{"compound": "Sr2ZrSnO6", "space_group": "I4/m", "method": "mBJ", "effective mass of electrons [mₑ]": 0.53}
{"compound": "ordered W0.5Mo0.5S0.75Te1.25", "space_group": "Pm", "system": "-1.5% uniaxial strain along [100]", "method": "r2SCAN+D3(BJ)", "remark": "doubtful", "effective mass of electrons [mₑ]": 0.68}
{"compound": "Al4PAs3", "space_group": "Pmm2", "system": "+2% biaxial strain in the (001) plane", "method": "DFT (LDA)", "effective mass of electrons [mₑ]": 0.33}
{"compound": "La2YSc3O9", "space_group": "P3m1", "method": "DFT (r2SCAN)", "effective mass of electrons [mₑ]": 1.84}
{"compound": "ordered PbS0.5Te0.5", "space_group": "Pmm2", "system": "+1.5% biaxial strain in the (100) plane", "method": "DFT-PBEsol", "remark": "doubtful: the gap is so narrow that the bands may be inverted", "effective mass of electrons [mₑ]": 0.19}
{"compound": "B2NP", "space_group": "Amm2", "system": "at 3 GPa", "method": "rVV10", "effective mass of electrons [mₑ]": 0.42}
{"compound": "Ca2Mg4AsBi3", "space_group": "Cm", "system": "+1.2% uniaxial strain along [001]", "method": "SCAN", "effective mass of electrons [mₑ]": 0.06}
{"compound": "CuAlSiSe4", "space_group": "I-4", "method": "DFT-PBE", "effective mass of electrons [mₑ]": 0.19}
{"compound": "SnSSe", "space_group": "Cc", "system": "+0.8% uniaxial strain along [010]", "method": "DFT (LDA)", "effective mass of electrons [mₑ]": 0.26}
{"compound": "ordered Hf0.5Zr0.5S2", "space_group": "P2/m", "system": "-1% biaxial strain in the (100) plane", "method": "DFT-PBE", "remark": "doubtful", "effective mass of electrons [mₑ]": 0.50}
{"compound": "Al2AsSb", "space_group": "P3m1", "method": "DFT-PBE", "remark": "doubtful: the gap is so narrow that the bands may be inverted", "effective mass of electrons [mₑ]": 0.09}
{"compound": "LiYSeTe", "space_group": "P3m1", "method": "DFT-PBE", "effective mass of electrons [mₑ]": 0.55}
{"compound": "ordered Hf0.5Ti0.5O2", "space_group": "Pmn21", "system": "at 10 GPa", "method": "DFT (r2SCAN)", "remark": "doubtful", "effective mass of electrons [mₑ]": 1.51}
{"compound": "anatase-type ZrO2", "space_group": "I41/amd", "method": "vdW-DF2", "effective mass of electrons [mₑ]": 0.66}
{"compound": "ordered Cd0.5Zn0.5ClBr", "space_group": "Cm", "system": "+3% biaxial strain in the (100) plane, other dimensions held", "method": "r2SCAN+D3(BJ)", "effective mass of electrons [mₑ]": 0.34}
{"compound": "tetragonal BaTiO3", "system": "-2.4% biaxial strain in the (110) plane", "measured": "BaTiO3 (P4mm): electron mass = 6.5 m_e (n-type)", "method": "DFT-PBE", "effective mass of electrons [mₑ]": 0.62}
{"compound": "ZnSn2GeO4", "space_group": "Cm", "system": "at 2 GPa", "method": "SCAN", "effective mass of electrons [mₑ]": 1.49}
{"compound": "AlBiO2Te", "space_group": "I4mm", "method": "DFT (r2SCAN)", "effective mass of electrons [mₑ]": 0.29}
{"compound": "Cd2SeS", "space_group": "Pmn21", "system": "+1.5% biaxial strain in the (001) plane", "method": "DFT (r2SCAN)", "effective mass of electrons [mₑ]": 0.12}
{"compound": "BaPbTi2O6", "space_group": "Pmm2", "method": "MS2", "remark": "doubtful", "effective mass of electrons [mₑ]": 0.73}
{"compound": "ScAl3O6", "space_group": "Cm", "system": "+3.6% biaxial strain in the (100) plane, other dimensions held", "method": "mBJ", "remark": "doubtful", "effective mass of electrons [mₑ]": 2.06}
{"compound": "KMgSb", "space_group": "P4/nmm", "system": "-4.5% biaxial strain in the (001) plane, other dimensions held", "method": "DFT (LDA)", "effective mass of electrons [mₑ]": 0.31}
{"compound": "ZnSiO3", "space_group": "R32", "system": "-2% uniaxial strain along [0001]", "method": "DFT-PBEsol", "effective mass of electrons [mₑ]": 0.32}
{"compound": "Sn3SiO8", "space_group": "C2/m", "method": "DFT-PBEsol", "effective mass of electrons [mₑ]": 0.22}